Computed values

thermal ALD of Ru on Ru(0001) using RuOF4 and (CH3)2NNH2 (doses: 10 Pa for 2 s then 100 Pa for 10 s, with 5 s purges) was studied in a mean-field microkinetic model on RPBE//rev-vdW-DF2 (worse than guessing on published processes) (remark: this model missed its lab check; etching; that may be false, as this functional puts deposition too far uphill; etching may be this functional's error), where its net number of Ru atoms deposited per unit area per cycle at 400 °C equals -1.6 atoms/nm².